Computed values

According to PBE, the (110) face of CrCsLiO<sub>4</sub> in #216 (11.6 Å film) (remark: doubtful) has a mean distance to the nearest neighbour of 1.879 Å, a distance between the film's outermost nuclei of 10.41 Å and a shortest distance between two atoms of 1.623 Å.
At the PBE+D3 level, substitutional I on the Te site (ITe) (site 1 of 5) in BiSb<sub>3</sub>SeTe<sub>5</sub> in #8 (1 in 15) shows a computed gap between filled and empty levels of 0.000 eV.
According to PBEsol, substitutional In on the Cd site (InCd) in ordered Cd<sub>0.5</sub>Zn<sub>0.5</sub>O in #31 (25% In) has a lattice constant a of 3.406 Å, a lattice constant b of 6.068 Å, a lattice constant c of 5.281 Å, a mean distance from the doped site to its 4 nearest neighbours of 2.119 Å and a change in volume per atom of -0.148 %.
According to PBE+D3(BJ), the (11-20) surface of α-Mg3Bi2 in P-3m1 (9.4 Å film) has an ionization potential of 4.12 eV.